Calculated properties

According to r2SCAN molecular dynamics, one impact of a neutral 50 eV Ar atom on hydroxylated monoclinic HfO2(001), with 7.6 bridging OH per nm², after adding 7.6 HF per nm² (incident along the normal, aimed at a point 0.1 Å from the highest Hf atom, on a line that passes 0.70 Å from F at the top and 1.99 Å from H at the top, slab at 0 K) (remark: not checked against measurements; the total energy wasn't well conserved; one trajectory, not a mean) has a kinetic energy of the reflected Ar of 7.03 eV, a share of its energy that the reflected Ar keeps of 14.1 %, a kinetic energy of the HF ejected from the front of 4.24 eV, a rotational and vibrational kinetic energy of the HF ejected from the front (as it comes clear) of 0.19 eV, a kinetic energy of the H2O ejected from the front of 0.33 eV and a rotational and vibrational kinetic energy of the H2O ejected from the front (as it comes clear, the lower of its 2 distinct values) of 0.10 eV. At the HSE level, Nb on W's site beside F on Se's site in free-standing monolayer 2H-WSe2 (remark: such sites, shapes and spins missed their lab check) shows a distance from the Nb atom to its nearest neighbour, F (charge -1) of 2.18 Å, a Bader charge of the Nb atom (charge -1) of 1.59 e, a distance from the F atom to its nearest neighbour, W (charge -1) of 2.12 Å and a Bader charge of the F atom (charge -1) of -0.77 e. At the CCSD(T)//ωB97X-D3(BJ) level, the gas-phase dissociative electron attachment e⁻ + ZnEt2(AsH3) → ZnEt(AsH3)⁻ (as loosely held pieces) + C2H5 (remark: not checked against measurements) shows a thermochemical threshold energy at 0 K of 2.04 eV. According to r²SCAN, the Mn_Cu–Ti_Cu defect pair in Cu (Fm-3m) (3.56 Å pair in a 108-site cell, parent sites 3.57 Å apart, 4 host atoms common to both first shells) has a magnetic moment of Mn of 3.93 μB and a magnetic moment of Ti of 0.06 μB. At the LAK on r2SCAN geometries level, an O atom (bonded to 2 In and 1 Ga; 3.02 Å from the defect) at an O vacancy holding one H (charge -1; as H on metal; the missing O was bonded to 2 In and 1 Ga; nearest metals In at 1.9 Å, In at 2.0 Å, Ga at 2.8 Å, In at 3.4 Å and In at 3.4 Å) in a-InGaO (In:Ga = 2:1) (remark: such values missed their lab check; a learned potential made the glass; it may ionize in a larger cell; metals trap two of the electrons, and in HSE06 such forms are almost never as stable as charge +1; includes a lasting rearrangement of the glass) shows a quadrupole coupling C_Q of ¹⁷O of 3.12 MHz. At the harmonic transition-state theory on r2SCAN+rVV10//rev-vdW-DF2 level, the reaction HCOOH* → COOH* + H* on Ru(0001) precovered with 9.8 O per nm² (1.02 nm² cell) (remark: the same calculation in rev-vdW-DF2 missed its lab check on clean surfaces' barriers; the barrier may be too high, as the path starts above the reactants' lowest state) shows a log10 of the forward rate constant in s⁻¹ (200 °C) of 1.7, a log10 of the forward rate constant in s⁻¹ (300 °C) of 3.6, a log10 of the forward rate constant in s⁻¹ (400 °C) of 4.9 and a log10 of the backward rate constant in s⁻¹ (300 °C, per site at unit coverages) of 4.7. At the PBEsol ΔSCF on r2SCAN+rVV10 geometries level, an Al atom (in a molecule with no bond to the surface; bonded to 3 C) of intact adsorbed Al2Me6 on hydroxylated α-Al2O3(0001), with 15.3 bridging OH per nm² (coverage 0.73 per nm²) (remark: its lab check passed, but had no case like this; partly dissociated, with a bond stretched by over 18%) shows a core-level Al 2p3/2 binding-energy shift (relative to the substrate's own line) of -0.50 eV. According to transition-state theory on r2SCAN+rVV10, the reaction O-InMe(dmp)* + NH3 → O-In(NH2)(dmp)* + CH4 (co-reactant's ligand exchange; following O-H* + InMe2(dmp) → O-InMe(dmp)* + CH4; the grafted In is bonded to one O of the surface; dmp = 3-dimethylaminopropyl) on α-cristobalite SiO2(101) with 4.9 single silanols per nm² (1.63 nm² cell) (remark: this method missed its lab check on barriers; a higher saddle may lie on the way) has a log10 of the rate constant of crossing the barrier in s⁻¹ (from the adsorbed state, 300 °C) of 1.9 and a log10 of the rate constant of crossing the barrier in s⁻¹ (from the adsorbed state, 400 °C) of 3.4.